Calculated properties

ordered ScSBr<sub>0.5</sub>I<sub>0.5</sub> (space group Pmm2, No. 25)
functional: r2SCAN+D3(BJ)
formation enthalpy: -2.16 eV per atom

ZnGa<sub>2</sub>STe<sub>3</sub> (space group P1, No. 1)
functional: PET-OMat-S (machine-learned potential)
formation enthalpy: -0.45 eV per atom

Ga<sub>4</sub>GeSb<sub>2</sub>Te (space group I-42m, No. 121)
functional: WC
remark: doubtful: it includes the strain energy of another functional's geometry
formation enthalpy: -0.13 eV per atom

Pd5In (space group R32)
functional: r2SCAN+SOC
formation enthalpy: -0.33 eV per atom

stannite Ag<sub>2</sub>CdGeSe<sub>4</sub>
functional: LDA
remark: doubtful: it includes the strain energy of another functional's geometry
formation enthalpy: -0.21 eV per atom

RuMo<sub>3</sub>CN (space group Imm2, No. 44)
functional: vdW-DF-cx
remark: doubtful: it includes the strain energy of another functional's geometry
formation enthalpy: -0.18 eV per atom

Ta<sub>2</sub>Ru<sub>3</sub>VN<sub>6</sub> (space group P-6m2, No. 187)
functional: HSE06
remark: doubtful: it includes the strain energy of another functional's geometry
formation enthalpy: 0.04 eV per atom

TiPtZn (space group P4mm, No. 99)
functional: r²SCAN
formation enthalpy: -0.65 eV per atom

ordered Mg<sub>0.5</sub>Cd<sub>0.5</sub>B<sub>2</sub>C<sub>2</sub> (space group P2/m, No. 10)
functional: PBEsol
formation enthalpy: 0.08 eV per atom

Sr<sub>2</sub>ZnAsSb (space group P2<sub>1</sub>/m, No. 11)
functional: LDA
formation enthalpy: -0.88 eV per atom

W6RhNi (space group Pm-3)
functional: r²SCAN
formation enthalpy: 0.14 eV per atom

molybdenum trioxide (space group P4/ncc, No. 130)
functional: r²SCAN
formation enthalpy: -2.05 eV per atom
expt.: MoO3 (orthorhombic MoO3 type, Pnma): formation enthalpy -180.3 kcal/mol (298 K)

CdMg2Zn2Se5 (space group R3m)
functional: r2SCAN+SOC
remark: doubtful: it includes the strain energy of another functional's geometry
formation enthalpy: -1.06 eV per atom

BaMgBiH (space group P4/nmm, No. 129)
functional: LDA
remark: doubtful: it includes the strain energy of another functional's geometry
formation enthalpy: -0.71 eV per atom

Ca3In6Bi2Sb (space group C2/m)
functional: r²SCAN
formation enthalpy: -0.46 eV per atom

RbAg<sub>2</sub>YCl<sub>6</sub> (space group R-3, No. 148)
functional: TM
formation enthalpy: -1.58 eV per atom

LaPdInGa<sub>2</sub> (space group I-4m2, No. 119)
functional: r2SCAN+SOC
formation enthalpy: -0.73 eV per atom

Fe2CoPt3 (space group P2/m)
functional: PBEsol
formation enthalpy: -0.16 eV per atom

RbRhTe<sub>2</sub> (space group P-3m1, No. 164)
functional: PET-MAD-S 1.6 (machine-learned potential)
formation enthalpy: -0.74 eV per atom

HfZrSi (space group Ima2, No. 46)
functional: HSE06
formation enthalpy: -0.84 eV per atom

Zn<sub>4</sub>Cd<sub>2</sub>Te<sub>5</sub>Se (space group Cm, No. 8)
functional: PBEsol
formation enthalpy: -0.41 eV per atom

tin sesquiselenide (space group R-3m, No. 166)
functional: LDA
formation enthalpy: -0.36 eV per atom

LaYSnSe (space group R3m)
functional: r²SCAN
formation enthalpy: -1.51 eV per atom

LiBeAs (space group P6<sub>3</sub>/mmc, No. 194)
functional: PET-OMat-S (machine-learned potential)
formation enthalpy: -0.45 eV per atom